| Crystal | Space group | System | Method | Remark | Result |
|---|---|---|---|---|---|
| beta-Ga2O3 | C2/m | C on O's site, threefold (two tetrahedral Ga neighbors) O site, charge -1, 1 unpaired electron, no free-carrier scattering, 1e20 defects/cm³, averaged over directions | PBEsol (partly with r2SCAN force constants) + T-matrix and Boltzmann transport | the same calculation in r2SCAN missed its lab check on dopants that give free carriers; the defect's scattering is probably a little low; leaves out scattering by the defect's spin or reorientation | lattice thermal conductivity at 300 K (with only the defect's force-constant change) 16.0 W/(m K) |
| wurtzite AlN | P6$_3$mc | interstitial chromium atom, charge +3, 3 unpaired electrons, no free-carrier scattering, 1e20 defects/cm³ | HSE06 (partly with r2SCAN force constants) + T-matrix and Boltzmann transport | the same calculation in r2SCAN missed its lab check on dopants that give free carriers; the defect's scattering is probably a little low; leaves out scattering by the defect's spin or reorientation | lattice thermal conductivity at 300 K (perpendicular to c) 148 W/(m K); lattice thermal conductivity at 300 K (along c) 126 W/(m K) |
| rutile SnO2 | P42/mnm | Al on Sn's site, neutral, 1 unpaired electron, 1e20 defects/cm³ | PBEsol (partly with r2SCAN force constants) + T-matrix and Boltzmann transport | the same calculation in r2SCAN missed its lab check; leaves out scattering by the defect's spin or reorientation; sensitive to a small gap between the defect's levels | lattice thermal conductivity at 300 K (perpendicular to c) 23.9 W/(m K); lattice thermal conductivity at 300 K (along c) 33.4 W/(m K) |
| zinc blende GaSb | - | copper dopant on a gallium site, charge -2, no free-carrier scattering, 1e20 defects/cm³ | r2SCAN + T-matrix and Boltzmann transport | this method missed its lab check on dopants that give free carriers; the defect's scattering is probably a little low | lattice thermal conductivity at 300 K (free paths limited by boundaries to 20 nm) 4.19 W/(m K); lattice thermal conductivity at 300 K (free paths limited by boundaries to 100 nm) 9.61 W/(m K); lattice thermal conductivity at 300 K (free paths limited by boundaries to 1000 nm) 19.6 W/(m K) |
| cubic diamond (C) | - | interstitial lithium atom, neutral, 1 unpaired electron, 1e20 defects/cm³ | r2SCAN + T-matrix and Boltzmann transport | this method missed its lab check; leaves out scattering by the defect's spin or reorientation | lattice thermal conductivity at 300 K (with only the defect's force-constant change, as if it had no mass) 1070 W/(m K) |
| MgO | Fm-3m | interstitial Na, charge +1, no free-carrier scattering, 1e20 defects/cm³ | PBEsol (partly with r2SCAN force constants) + T-matrix and Boltzmann transport | the same calculation in r2SCAN missed its lab check on dopants that give free carriers; the defect's scattering is probably a little low; may not be converged in the phonon mesh | lattice thermal conductivity at 300 K (free paths limited by boundaries to 20 nm) 14.6 W/(m K); lattice thermal conductivity at 300 K (free paths limited by boundaries to 100 nm) 21.3 W/(m K); lattice thermal conductivity at 300 K (free paths limited by boundaries to 1000 nm) 27.1 W/(m K) |
| zinc blende Ge$_{0.5}$Si$_{0.5}$ | - | magnesium dopant on a silicon site, ordered model, neutral, 2 unpaired electrons | HSE06 (partly with r2SCAN force constants) + T-matrix and Boltzmann transport | the same calculation in r2SCAN missed its lab check; leaves out scattering by the defect's spin or reorientation; the change in the bonds probably reaches beyond the atoms calculated; rough, as its electronic state depends on the k-points; the real, disordered material conducts heat much less well | lattice thermal conductivity at 300 K (1e17 defects/cm³) 132 W/(m K); lattice thermal conductivity at 300 K (1e18 defects/cm³) 124 W/(m K); lattice thermal conductivity at 300 K (1e19 defects/cm³) 91.7 W/(m K); lattice thermal conductivity at 300 K (1e20 defects/cm³) 42.7 W/(m K); lattice thermal conductivity at 300 K (1e21 defects/cm³) 14.6 W/(m K) |
| zinc blende ZnSe | F$\bar{4}$3m | Se vacancy, charge +2, no free-carrier scattering | HSE06 (partly with r2SCAN force constants) + T-matrix and Boltzmann transport | the same calculation in r2SCAN missed its lab check on dopants that give free carriers; the defect's scattering is probably a little low; a lower structure may have been missed; this charge state may not be the stable one | lattice thermal conductivity at 300 K (1e17 defects/cm³) 17.5 W/(m K); lattice thermal conductivity at 300 K (1e18 defects/cm³) 17.3 W/(m K); lattice thermal conductivity at 300 K (1e19 defects/cm³) 15.4 W/(m K); lattice thermal conductivity at 300 K (1e20 defects/cm³) 9.01 W/(m K); lattice thermal conductivity at 300 K (1e21 defects/cm³) 3.47 W/(m K) |
| 4H-SiC | - | rhenium dopant on a silicon site, 4H polytype, hexagonal (h) Si site, charge +1, 2 unpaired electrons, no free-carrier scattering, averaged over directions | PBEsol (partly with r2SCAN force constants) + T-matrix and Boltzmann transport | the same calculation in r2SCAN missed its lab check on dopants that give free carriers; the defect's scattering is probably a little low; leaves out scattering by the defect's spin or reorientation; rough, as it's largely extrapolated to long waves; from a small supercell, whose images affect the defect strongly | lattice thermal conductivity at 300 K (1e21 defects/cm³) 35.8 W/(m K) |
| m-ZrO$_2$ | - | arsenic dopant on an oxygen site, threefold O site, charge +5, As relaxed off the site, like an interstitial beside a vacancy, no free-carrier scattering, 1e20 defects/cm³, axes a < b < c | HSE06 (partly with r2SCAN force constants) + T-matrix and Boltzmann transport | the same calculation in r2SCAN missed its lab check on dopants that give free carriers; the defect's scattering is probably a little low; the host's anharmonic force constants fit less well than usual | lattice thermal conductivity at 300 K (along a) 7.39 W/(m K); lattice thermal conductivity at 300 K (along b) 7.63 W/(m K); lattice thermal conductivity at 300 K (perpendicular to a and b) 6.54 W/(m K) |
| diamond cubic Si | Fd$\bar{3}$m | substitutional rhodium dopant, neutral, 1 unpaired electron | HSE06 (partly with r2SCAN force constants) + T-matrix and Boltzmann transport | the same calculation in r2SCAN missed its lab check; leaves out scattering by the defect's spin or reorientation; rough, as it's largely extrapolated to long waves; rough, as its electronic state depends on the k-points | lattice thermal conductivity at 300 K (1e21 defects/cm³) 9.77 W/(m K) |
| wurtzite InN | P6$_3$mc | yttrium dopant on an indium site, neutral, 1e20 defects/cm³, averaged over directions | PBEsol (partly with r2SCAN force constants) + T-matrix and Boltzmann transport | the same calculation in r2SCAN missed its lab check; the host's gap nearly or wholly closes in this functional | lattice thermal conductivity at 300 K (with only the defect's mass change) 98.3 W/(m K); lattice thermal conductivity at 300 K (with only the defect's force-constant change) 91.3 W/(m K) |